Calculated properties

Calculations on a neutral V_Ca center in Ba5Ca (space group #38) (36 atoms per supercell) with optB88-vdW yield a density of states within about 0.4 eV of the Fermi energy of 1.574 states/eV per atom.
Calculations on a neutral Ti_Al center (next to 6 Al, 3 Nb and 3 Ti) in Ti5NbAl2C4 (space group #156) (48 atoms per supercell) with HISS yield a density of states within about 0.4 eV of the Fermi energy of 0.268 states/eV per atom.
With HSE, we obtain for a Pt_Rh center in HfIrRh2 (space group #123) (1/16 substitution) a density of states within about 0.4 eV of the Fermi energy of 0.518 states/eV per atom.
Calculations on Sb substituting for Zr in rock-salt ZrC (space group Fm-3m) (1 in 16) with r2SCAN+rVV10 yield a density of states within about 0.4 eV of the Fermi energy of 0.173 states/eV per atom.
Calculations on Hf4CuP (space group #124) with optB86b-vdW yield a density of states within about 0.4 eV of the Fermi energy of 0.831 states/eV per atom.
With MS-PBEl, we obtain for HfNb17C15 (space group #8) a density of states within about 0.4 eV of the Fermi energy of 0.323 states/eV per atom.
With r2SCAN+rVV10, we obtain for LaScCu4 (space group #65) a density of states within about 0.4 eV of the Fermi energy of 0.657 states/eV per atom.
Calculations on a neutral Mo vacancy (site 3 of 3) in TiMo7 (space group R-3m) (32-atom cell) with HSE yield a density of states within about 0.4 eV of the Fermi energy of 0.527 states/eV per atom.